| Formula | Space group | Case | Theory | Remark | Result |
|---|---|---|---|---|---|
| SnGe | P63/mmc | - | GGA-PBEsol | - | N(E) within ~0.2 eV of EF 0.040 states/eV per atom |
| CuRbFCl2 (100) | I4/mcm | 10.9 Å thin film | HSE | doubtful: the k-mesh, or the interpolation on it, may be too coarse | N(E) within ~0.2 eV of EF 0.170 states/eV per atom |
| Fe5Ir | P4/mmm | (101) surface, 8.0 Å film | HSE | - | N(E) within ~0.2 eV of EF 0.332 states/eV per atom; spin polarization ratio near the Fermi energy -34.65 %; highest spin moment of any atom 3.410 μ_B |
| WPd4 | R-3m | (10-11) surface, 4.8 Å film | HSE12s | - | N(E) within ~0.2 eV of EF 0.691 states/eV per atom |
| Sn3Au3Ca (010) | P2_1/m | 9.4 Å thin film | LDA | - | N(E) within ~0.2 eV of EF 0.393 states/eV per atom |
| BiCsN (110) | C2/m | 9.2 Å thin film | r²SCAN | doubtful | N(E) within ~0.2 eV of EF 0.338 states/eV per atom |
| NiYGeSi | Cmcm | - | rMS-RPBEl | - | N(E) within ~0.2 eV of EF 0.354 states/eV per atom |
| Mo8V (110) | I4/mmm | 13.2 Å thin film | LDA (VWN) | - | N(E) within ~0.2 eV of EF 0.753 states/eV per atom |
| CuBa (11-20) | R-3m | 6.6 Å thin film | rev-vdW-DF2 | - | N(E) within ~0.2 eV of EF 0.735 states/eV per atom |
| CaPt2GaSi | P4/nmm | - | r²SCAN | - | N(E) within ~0.2 eV of EF 0.524 states/eV per atom |
| PdRuLa2 (110) | Fm-3m | 7.5 Å thin film | mBEEF | - | N(E) within ~0.2 eV of EF 0.768 states/eV per atom |
| Ir7Rh3 | C2/m | (110) surface, 11.0 Å film | LDA | - | N(E) within ~0.2 eV of EF 1.231 states/eV per atom |
| Y3Zn2Si4 | C2/m | (010) surface, 8.1 Å film | r²SCAN | - | N(E) within ~0.2 eV of EF 0.413 states/eV per atom |
| AlLa3Mg | Cmcm | - | HSE12 | - | N(E) within ~0.2 eV of EF 0.637 states/eV per atom |
| B19 IrW (110) | Pmma | 5.9 Å thin film | r²SCAN | - | N(E) within ~0.2 eV of EF 0.832 states/eV per atom |
| Pd4MnTi3 | P4/mmm | - | GGA-PBEsol | - | N(E) within ~0.2 eV of EF 0.659 states/eV per atom; isotropic shear modulus μ (Hill approximation) 46.79 GPa; Hill-averaged Young's modulus 129.5 GPa; stiffness matrix element C11 223.6 GPa; stiffness matrix element C12 177.8 GPa; stiffness matrix element C13 163.4 GPa |
| Al5RhIr4 | P4/mmm | - | HSE | - | N(E) within ~0.2 eV of EF 0.125 states/eV per atom |
| GaAu2Mn (110) | Fm-3m | 8.9 Å thin film | LDA | - | N(E) within ~0.2 eV of EF 0.518 states/eV per atom; spin polarization ratio near the Fermi energy -24.25 %; highest spin moment of any atom 3.994 μ_B |
| tetragonal Al3PdCe (100) | - | 8.5 Å thin film | MS-PBEl | - | N(E) within ~0.2 eV of EF 1.608 states/eV per atom |
| FePt (iron platinum) | C2/m | (100) surface plane, 17.3 Å thin film | GGA-PBEsol | - | N(E) within ~0.2 eV of EF 0.818 states/eV per atom; spin polarization ratio near the Fermi energy -49.40 %; highest spin moment of any atom 2.935 μ_B |
| SnAuNiSb | - | (11-20)-oriented film, ~10 Å thick, indexed on the ordered crystal's axes, outermost Sn replaced by Ge | HSEsol | - | N(E) within ~0.2 eV of EF 0.403 states/eV per atom |
| Sn4CdTe5 | I4/mmm | - | HSE | - | N(E) within ~0.2 eV of EF 0.052 states/eV per atom |
| SnIn2Rh2 (100) | P4/mbm | 10.6 Å thin film | HSE | - | N(E) within ~0.2 eV of EF 0.439 states/eV per atom |
| Cu2Pt3Mo (101) | P4/mmm | 5.3 Å thin film | r2SCAN+SOC | - | N(E) within ~0.2 eV of EF 0.710 states/eV per atom |
| rock-salt yttrium antimonide (001) | - | 9.2 Å thin film | GGA-PBEsol | - | N(E) within ~0.2 eV of EF 0.138 states/eV per atom |
| Al (aluminum) | - | (10-11)-oriented film, thickness ~11 Å, Cu replacing the outermost Al atoms | r²SCAN | - | N(E) within ~0.2 eV of EF 0.355 states/eV per atom |
| BiZr | P4/nmm | - | LDA (VWN) | - | N(E) within ~0.2 eV of EF 0.585 states/eV per atom; mean Fermi speed 5.013 10⁵ m/s |
| Ti2PtAl3 | Cmmm | - | LDA | - | N(E) within ~0.2 eV of EF 0.704 states/eV per atom |
| Ag3Sc2Mg2 | R-3m | - | OFR2 | - | N(E) within ~0.2 eV of EF 0.527 states/eV per atom |
| HfTiGe4 | C2/m | - | SOGGA | - | N(E) within ~0.2 eV of EF 0.534 states/eV per atom |
| TaSc8 | I4/mmm | - | SOGGA | - | N(E) within ~0.2 eV of EF 1.548 states/eV per atom |
| AlAgPdHf (110) | F-43m | 9.1 Å thin film | r²SCAN | - | N(E) within ~0.2 eV of EF 0.528 states/eV per atom |